{"compound": "clean alpha-phase Al2O3(0001) substrate after AlCl3 adsorption", "system": "undissociated, 0.73 molecules/nm²", "method": "r2SCAN+rVV10", "min. d(Cl–Al), adsorbate Cl to surface Al [angstrom]": 2.25, "min. d(Al–O), adsorbate Al to surface O [angstrom]": 1.88, "maximum change in Al–Cl bond length upon adsorption [angstrom]": 0.322}
{"compound": "non-crystalline SiC hydrogenated to 42 at.% H (cell formula Si40C44H60)", "system": "reaction Si-CH3 + H2O → Si-OH + CH4 of one molecule with one Si-CH3 bond, at one 1.88 Å bond picked for a low transition state, with the attacked Si bonded to 2 C and 2 Si, and the leaving C to 3 H and 1 Si at angles of 108°, 109° and 114° to the bond, in the product", "method": "r2SCAN+rVV10", "remark": "the glass is a bond-switching model", "QTAIM charge of the attacked Si center [e]": 1.56, "QTAIM charge of the molecule's O atom [e]": -1.44}
{"compound": "phosphosilicate glass with one P to eight Si (modelled as Si32P4O74)", "system": "reaction P-O + H2 → P-H + H-O of one molecule with one P-O bond, at one 1.58 Å bond picked for a low transition state, with the attacked P bonded to 4 O, and the leaving O to 1 P and 1 Si at an angle of 143° to the bond", "method": "PBE0-D3(BJ) on r2SCAN+rVV10 geometries", "remark": "barely checked against measurements; the glass is a bond-switching model; probably about 0.2 eV too low, to judge by coupled cluster on molecules; the highest of 2 saddles; the H passes by way of another atom; a higher saddle may lie on the way", "reaction barrier measured from the free molecule and the empty glass [eV]": 2.03, "barrier height from the molecule's lowest-energy configuration adjacent to the bond [eV]": 2.06}
{"compound": "the reaction MoF5* + SiI3* → MoF4* + SiFI3* on Si-terminated Mo3Si(110)", "method": "r2SCAN+rVV10//rev-vdW-DF2", "remark": "this method puts whole depositions too far uphill; a bond is so stretched that an adsorbate may be little more than its pieces", "surface reaction energy ΔE, each adsorbate in its own cell [eV]": -0.63}